Crystal & Space group & System & Functional & Remark & Result & measured \\
\hline
orthorhombic Ta2Ag & Cmmm & Ta_Ag[0] defect, 36-atom cell & DFT-r2SCAN & - & density of states N(E) averaged over approximately EF ± 0.4 eV 0.844 states/eV per atom & - \\
YCu & Pm-3m & - & WC & - & density of states N(E) averaged over approximately EF ± 0.4 eV 0.726 states/eV per atom & - \\
ZrMoS4 & P-6m2 & As substituting for S (next to 3 Zr), 25% As & DFT-PBE & - & density of states N(E) averaged over approximately EF ± 0.4 eV 0.281 states/eV per atom & - \\
hexagonal MoAl5 & P6_322 & - & DFT (LDA) & - & density of states N(E) averaged over approximately EF ± 0.4 eV 0.199 states/eV per atom & - \\
tetragonal RuO2 (ruthenium oxide) & P4_2/mnm & - & DFT-PBE & - & density of states N(E) averaged over approximately EF ± 0.4 eV 0.616 states/eV per atom & - \\
trigonal Mo4S4SeTe3 & P3m1 & Cl_S defect (site 3 of 4), 25% Cl & MS2 & - & density of states N(E) averaged over approximately EF ± 0.4 eV 0.293 states/eV per atom & - \\
hexagonal Hf9Zr & P-6m2 & Vac_Hf[0] defect (site 5 of 5), 40-atom cell & DFT (LDA) & - & density of states N(E) averaged over approximately EF ± 0.4 eV 0.956 states/eV per atom & - \\
α-TiCl3 & R-3 & neutral Ti interstitial, 32-atom cell & PBE+D3(BJ) & - & density of states N(E) averaged over approximately EF ± 0.4 eV 0.549 states/eV per atom; spin polarization near the Fermi level 63.74 %; total spin moment ms of the cell 7.999 Bohr magnetons; highest spin moment of any atom 0.955 Bohr magnetons & - \\
trigonal TaSnSe4 & P-3m1 & Vac_Se[0] defect (next to 3 Ta), 24-atom cell & optB88-vdW & - & density of states N(E) averaged over approximately EF ± 0.4 eV 0.287 states/eV per atom & - \\
rhombohedral TiHfCN & R3m & - & WC & - & density of states N(E) averaged over approximately EF ± 0.4 eV 0.300 states/eV per atom & - \\
B2 CoFe & - & - & DFT-PBEsol & - & density of states N(E) averaged over approximately EF ± 0.4 eV 0.716 states/eV per atom; spin polarization near the Fermi level -56.32 %; highest spin moment of any atom 2.775 Bohr magnetons & ordered moment 2.9 μB (for Fe) \\
cuprostibite (dicopper antimonide) & - & Vac_Sb[0] defect, 24-atom cell & AM05 & - & density of states N(E) averaged over approximately EF ± 0.4 eV 0.319 states/eV per atom & - \\
δ-MoN & P63mc & neutral Mo vacancy (site 1 of 2), 32-atom cell & DFT-r2SCAN & - & density of states N(E) averaged over approximately EF ± 0.4 eV 0.411 states/eV per atom & - \\
tetragonal NbZrO4 & P-4m2 & Vac_O[0] defect (4-fold site), under -2.4% of biaxial strain in the (001) plane, 24-atom cell & DFT-PBEsol & doubtful & density of states N(E) averaged over approximately EF ± 0.4 eV 0.354 states/eV per atom & - \\
Ru5Rh & Pmm2 & Ag substituting for Rh, 12.5% Ag & optB88-vdW & - & density of states N(E) averaged over approximately EF ± 0.4 eV 0.953 states/eV per atom & - \\
tetragonal RhLiPb4 & I422 & - & PBE+rVV10L & - & density of states N(E) averaged over approximately EF ± 0.4 eV 0.474 states/eV per atom & - \\
orthorhombic argentic fluoride & - & - & PBE+rVV10L & - & density of states N(E) averaged over approximately EF ± 0.4 eV 0.563 states/eV per atom & - \\
monoclinic Hf3Zr2N5 & C2/m & - & DFT-PBEsol & - & density of states N(E) averaged over approximately EF ± 0.4 eV 0.303 states/eV per atom & - \\
trigonal HfSTe & P3m1 & I_S defect, 1 in 9 & r2SCAN+D3(BJ) & doubtful & density of states N(E) averaged over approximately EF ± 0.4 eV 0.195 states/eV per atom & - \\
CeCo2Si2 & I4/mmm & La substituting for Ce, 1 in 5 & DFT-r2SCAN & - & density of states N(E) averaged over approximately EF ± 0.4 eV 1.002 states/eV per atom & - \\
tetragonal IrCoAl2 & P4/mmm & - & DFT-PBE & - & density of states N(E) averaged over approximately EF ± 0.4 eV 0.318 states/eV per atom; spin polarization near the Fermi level 15.31 %; highest spin moment of any atom 0.270 Bohr magnetons & - \\
L11 PtCu & R-3m & Ag_Cu defect, 25% Ag & DFT-PBEsol & - & density of states N(E) averaged over approximately EF ± 0.4 eV 0.485 states/eV per atom & - \\
monoclinic W3MoSi8 & P2/m & Hf_W defect (site 1 of 2), 1 in 6 & DFT-PBEsol & - & density of states N(E) averaged over approximately EF ± 0.4 eV 0.233 states/eV per atom & - \\
monoclinic HfZrTi2Se8 & P2/m & P_Se defect (site 3 of 4), 1 in 16 & r2SCAN+rVV10 & - & density of states N(E) averaged over approximately EF ± 0.4 eV 0.230 states/eV per atom & - \\
orthorhombic TiNbGe4 & Amm2 & C_i[0] defect, 30-atom cell & DFT-PBEsol & - & density of states N(E) averaged over approximately EF ± 0.4 eV 0.508 states/eV per atom & - \\
η2-AlCu & C2/m & Sn substituting for Al (next to 6 Al and 6 Cu), 20% Sn & DFT-r2SCAN & - & density of states N(E) averaged over approximately EF ± 0.4 eV 0.226 states/eV per atom & - \\
WMo3Ge4Si4 & P4mm & - & DFT-PBE & - & density of states N(E) averaged over approximately EF ± 0.4 eV 0.200 states/eV per atom & - \\
trigonal Ti3CN2 & P-3m1 & Zr_Ti defect (next to 6 N), 1 in 12 & DFT-PBE & - & density of states N(E) averaged over approximately EF ± 0.4 eV 0.373 states/eV per atom & - \\
rhombohedral Cu2SeBr & R3m & Cl_Br defect, 14.3% Cl & DFT-PBEsol & - & density of states N(E) averaged over approximately EF ± 0.4 eV 0.513 states/eV per atom & - \\
hexagonal MoSiC2 & P6_3mc & As_C defect (next to 3 Mo and 1 Si), 1 in 16 & DFT-r2SCAN & doubtful: the average over energy may be far from the value at the Fermi level itself, and can even change the other way & density of states N(E) averaged over approximately EF ± 0.4 eV 0.400 states/eV per atom & - \\
tetragonal ZrMo2 & I4_1/amd & under -0.8% of biaxial strain in the (001) plane & optB88-vdW & - & density of states N(E) averaged over approximately EF ± 0.4 eV 0.642 states/eV per atom & - \\
rhombohedral LiGaTe2 (lithium gallium ditelluride) & R3m & Ti_Ga defect, 1 in 7 & DFT-PBE & - & density of states N(E) averaged over approximately EF ± 0.4 eV 0.165 states/eV per atom; spin polarization near the Fermi level 47.09 %; total spin moment ms of the cell 0.916 Bohr magnetons; highest spin moment of any atom 0.901 Bohr magnetons & - \\